{"compound": "fcc Cu Σ13 (320)[001] symmetric tilt grain boundary containing Ru", "system": "solute on the Cu site 2.7 Å away from the interface plane, boundary area of 0.69 nm² per solute atom", "method": "r²SCAN", "remark": "this method missed its lab check", "impurity segregation energy with respect to the substitutional position in bulk Cu (negative = attractive) [eV]": -0.04}